Computed values

| crystal | symmetry | case | theory | remark | result |
|---|---|---|---|---|---|
| amorphous In-Ga oxide (In:Ga = 3:1) | - | Ga atom (bonded to 4 O; 3.18 Å from the defect) at interstitial H (charge -1; as H on metal; nearest metals In at 1.8 Å, In at 1.9 Å, Ga at 2.8 Å, Ga at 3.2 Å and In at 3.5 Å) | HSE06 on r2SCAN geometries | such values missed their lab check; a learned potential made the glass; usually not the lowest form at this charge | ⁷¹Ga quadrupole coupling constant (C_Q) -20.9 MHz |
| pair of neutral Re atoms in vacuum | - | different orbitals for different spins, lowest state found | scalar-relativistic r2SCAN | - | ⟨S²⟩(R = 1 Å) 2.40; ⟨S²⟩(R = 1.1 Å) 2.30; ⟨S²⟩(R = 1.2 Å) 2.01; ⟨S²⟩(R = 1.3 Å) 0.81; ⟨S²⟩(R = 1.4 Å) 2.01; ⟨S²⟩(R = 1.5 Å) 2.01 |
| interstitial Sc in amorphous Al2O3 | - | in charge state +3, mean value across supercells | r2SCAN+rVV10 on r2SCAN geometries | not checked against measurements; a learned potential made the glass; a lower path may be missing | migration energy barrier to a distance of 10 Å, referenced to the lowest site 3.99 eV |
| CH3CH2CH2C(ads) on RhAl(110) with Al/Rh termination | - | - | rev-vdW-DF2 | - | adsorbate net charge from Bader charge analysis -0.37 e; ΔΦ (after minus before adsorption) at one adsorbate per 1.01 nm² -0.55 eV; harmonic ν_max of the adsorbate 3014 1/cm |
| cleavage of the Ga–N bond by H3PO4 in water for the GaCl2(H2O)-NH2 cluster model of GaN | - | 3 added explicit waters, c(etchant) = 1 mol/L, via initial addition of the new group to the metal | LC-ωPBE-D3(BJ)/SMD//B3LYP-D4 | this method missed its lab check; the change with temperature is unreliable; the metal has fewer neighbors than in many solids, so may react far more easily than its film; the metal may hold too few waters; ωB97M-V's barriers on metals are below measured ones | log10(k_Eyring/s⁻¹) per bond at 80 °C with 1 mol/L etchant 2.7; log10(k_Eyring/s⁻¹) per bond at 160 °C with 1 mol/L etchant 2.6 |
| freestanding (011)-oriented ZrO2 thin film 8 cation layers thick, cut from the ferroelectric orthorhombic Pca2_1 phase | - | polar axis c, with 1 × (O²⁻ added on the positive face and O²⁻ taken off on the negative face) per 38 Å² cell | HSE06 on r2SCAN+rVV10 geometries | not checked against measurements; includes the effect of the field from its faces' net charge; it may have no barrier to the lower form; only metastable | slab energy in excess of the bulk crystal divided by the total area of both surfaces 1.611 J/m^2; total energy relative to the bulk m-phase (P21/c) 538.1 meV per cation |
| single Ir adatom on a pseudomorphic Ru bilayer on Ir(111) | - | - | r2SCAN+rVV10 | the added element's arrangement is assumed | nearest-neighbour distance to Ru at the preferred adsorption site 2.41 angstrom; adatom height at the lowest-energy site, relative to the outermost atom of the clean surface 1.72 angstrom; Bader charge at the lowest-energy site -0.37 e; adatom local spin magnetic moment, magnitude, by Hirshfeld analysis at the energetically most favorable site 0.00 Bohr magnetons |
| SiSiSi(a) → Si2(a) + Si(a) on the Rh(211) facet | - | - | RPBE//rev-vdW-DF2 | an adsorbate's atoms are at most weakly bonded to each other; the barrier may be too low, as DFT didn't follow the whole path | activation energy (Ea) relative to the adsorbed reactant state 0.54 eV |
| beta-Si3N4 | P63/m | Sb on N's site, charge -3, spin 1/2, on the N site with 3 Si at a mean 1.74 Å, about C1 symmetry, nucleus: Si with 2 N at 1.78 to 1.79 Å, 1 Sb at 2.39 Å and 1 Si at 2.40 Å, 2.39 Å from the atom with the most spin | PBEsol on HSE06 geometries | this charge is never the stable one | atomic spin population (Voronoi partitioning) 0.057 electrons |
| Sc-doped wurtzite AlN with Sc on 33.3% of cation sites | - | (0001) film, εxx = εyy = -1%, single SQS cell (Al32Sc16N48), single ferroelectric domain | r2SCAN | not checked against measurements | stiffness coefficient C11 322 GPa; stiffness coefficient C12 154 GPa; stiffness coefficient C13 134 GPa; stiffness coefficient C33 240 GPa; stiffness coefficient C44 95 GPa |
| O interstitial in amorphous In-Ga-Zn-O (In:Ga:Zn = 2:3:1) | - | site geometry at q = 0: peroxide, O(1)–In 2.11, 2.17 Å, O(2)–In 2.12, 2.12 Å, EF = EC, ½O2 reference | DD-PBE0 | a learned potential made the glass; not checked against measurements, and a related check on crystals missed; a single hole may be bound too weakly; one site in one model; a lower form of another sort isn't counted | defect formation energy, q = -1 -0.12 eV |
| Cl at the Ir(111)/α-Al2O3(0001) coincidence interface with Al-terminated α-Al2O3 | - | solute at the most compressed of the Ir sites, 0.77 nm² of interface per solute, matching 3:1 surface unit cells, rotated 30°, Al2O3 at -1.1% and -1.1% strain | r2SCAN | not checked against measurements; an idealized interface, with no sites tried inside the Al2O3; the cell's two interfaces act on each other across the thin layer | E_seg relative to a substitutional site in bulk Ir (negative if bound) -0.63 eV |
| zb-AlN:La with La on 8.33% of cation sites | - | zero pressure, one Al44La4N48 SQS | r2SCAN | not checked against measurements | energy difference from the wurtzite phase, E − E_wurtzite 95.3 meV per formula unit |
| wurtzite ZnO with Be on 8.33% of the cation sites | - | (0001) film at +1% biaxial strain, one quasi-random Zn44Be4O48 cell | r2SCAN+rVV10 | - | volumetric mass density 5.628 g/cm3; ω_eff,⊥ of the polar phonons (⊥ c) 414 1/cm; effective polar phonon frequency along the c axis 388 1/cm |
| bare W(110) | - | inhibitor layer of tris(dimethylamino)(methyl)silane (bound by SiMe(NMe2)3 → SiC5H15N2* + C2H6N*), 1.48 nm² cell, 0.7 molecules per nm² | r2SCAN+rVV10 | - | average length of the Si–W bonds anchoring the molecules to the surface 2.52 angstrom; average length of the N–W bonds anchoring the molecules to the surface 2.30 angstrom; mean qB of the largest adsorbed fragment of each molecule -0.35 e; dipole moment change per cell with respect to the uninhibited surface (positive end outward = positive) 1.21 e Å |
| monoclinic (P21/c) HfO2 where Gd and Ce occupy 6.25% and 3.12% of the cation sites and compensating vacancies occupy 1.56% of the O sites | - | zero pressure, one Hf29Gd2CeO63 SQS | LDA | not checked against measurements | average ion-clamped dielectric constant ε∞ 5.04 |
| gas-phase reaction ZrCp2(NMe2)2 → ZrCp2H(NMe2) + MeN=CH2 | - | - | CCSD(T)//PBE0-D3(BJ) | not checked against measurements | one-step enthalpy of the transition state relative to the reactants at 298 K 199.0 kJ/mol |
| quartz (silicon(IV) oxide) | P3221 | Hf_Si–H_i complex, net magnetization 0 μB (q = +1), 1 μB (q = 0) | HISS + one-dimensional multiphonon theory with HSE06 coupling | one charge is never the lowest (negative U); from an extrapolated curve; near or past the s-wave limit, so it only shows fast capture; depends on where the coupling is taken; such values missed their lab check badly, and real capture can be far faster | direct multiphonon electron capture cross-section at room temperature, charge state +1 1.5e-13 cm² |
| alpha-aluminum(III) oxide | R-3c | Na_Al, global-minimum configuration found for each charge state | HSEsol | not checked against measurements | charge-state transition level (0/1−) referenced to the VBM 1.14 eV; ∂(ε(0/-1) − E_VBM)/∂P -1 meV/GPa; pressure coefficient of EC − ε(0/-1) 51 meV/GPa |
| the gas-phase ion-pair formation e⁻ + GeMe3Cl → GeMe3⁺ + Cl⁻ + e⁻ | - | - | B2GP-PLYP-D3(BJ)//ωB97X-D3(BJ) | not checked against measurements | thermochemical onset at 0 K 7.22 eV |
| gaseous Ir(C2H4)(CO)⁺ | - | singlet, cation of: carbonyl(ethylene)iridium | ωB97M-V//ωB97X-D3(BJ) | - | singlet–triplet splitting ΔEST (triplet minus singlet, no ZPE) 0.25 eV |
| CO adsorbed on Mo(110) precovered with 10.7 CO per nm² | - | 1.12 nm² cell | optB88-vdW//rev-vdW-DF2 | the same calculation in rev-vdW-DF2 missed its lab check on clean surfaces | E_ads (negative if bound) -0.80 eV; change in adsorption energy relative to the clean surface (positive = weaker binding) 1.11 eV |
| titanium | P63/mmc | O atoms dispersed at random in the lattice interstices, concentration of 12.0 per 100 host sites | PBEsol | - | atomic RMSD from ideal lattice sites 0.04 angstrom; largest principal strain against the perfect crystal at equal volume (in any cell, uncertain by up to 2 points) 0.4 %; average number of Ti neighbors per interstitial atom 6 |
| gas-phase dissociation ZnH(iPr) → ZnH + iPr | - | - | PBE0-D3(BJ)//ωB97X-D3(BJ) | not checked against measurements | BDE at 0 K 2.48 eV |
| gallium mononitride | P63mc | Holt IDB on the (10-10) plane, with an in-plane translation away from the ideal structure | HSE06 on r2SCAN geometries | not checked against measurements | fault energy per unit area 3619 mJ/m² |
| Pca21-phase ZrO2 doped with 6.25% Ga and 6.25% Sc (cation-site basis) and containing 3.12% compensating O vacancies (O-site basis) | - | zero pressure, one Zr28Ga2Sc2O62 SQS | HSE06 | not checked against measurements; the polar phase is strongly distorted | cell length a 5.257 angstrom; b lattice parameter 5.064 angstrom; lattice constant c 5.081 angstrom |
| third transition state in the aqueous oxidation of the Si-Sn bond of Si(OH)3-SnH3 (a cluster model of SiGeSn) by peracetic acid | - | 3 further explicit waters, etchant at 1 mol/L, multistep oxidation; at this point: Sn-O forms and O-O breaks | ωB97M-V/SMD//B3LYP-D4 | - | q_IAO(central Si) 1.95 e; IAO charge on the leaving Sn -0.07 e |
| electron-impact ion-pair formation from gas-phase CF3Br giving CF2Br⁺ and F⁻ | - | - | ωB97M-V//ωB97X-D3(BJ) | not checked against measurements | thermochemical onset at 0 K 10.17 eV |
| isolated neutral Sc–Cs atom pair | - | lowest state found, classical two-body scattering using the repulsive portion of V(R), COM collision energy | scalar-relativistic ωB97M-V | not checked against measurements | elastic momentum-transfer cross section Qm at 100 eV 5.11 Å²; elastic momentum-transfer cross section Qm at 300 eV 3.01 Å²; elastic momentum-transfer cross section Qm at 1000 eV 1.49 Å²; elastic momentum-transfer cross section Qm at 3000 eV 0.753 Å² |
| amorphous InGaZnO4 | - | O atom (bonded to 1 In and 2 Ga; 3.21 Å from the defect) at an O vacancy (charge +2; the missing O was bonded to 2 In and 1 Ga; nearest metals In at 2.3 Å, Ga at 2.9 Å, In at 3.0 Å, Ga at 3.7 Å and Ga at 3.8 Å) | LAK on r2SCAN geometries | such values missed their lab check; a learned potential made the glass | ¹⁷O quadrupolar coupling constant C_Q 4.45 MHz |
| bare Cu(111) | - | ordered monolayer of the thiol C11H25NS (R-SH → RS* + ½ H2, R = 11-aminoundecyl), 3.64 molecules per nm², 1 per cell | rev-vdW-DF2 | not checked against measurements; without the metal adatoms that real thiolates bind | reaction energy per molecule relative to the uncoated surface and gas-phase molecules (negative = favorable) -2.09 eV; grafting energy per unit area from the vapour onto the ungrafted surface (negative = favourable) -7.6 eV/nm² |
| gaseous ReBr⁺ | - | sextet, cation of: rhenium monobromide | ωB97X-D3(BJ) | - | rhenium–bromine distance 2.304 angstrom |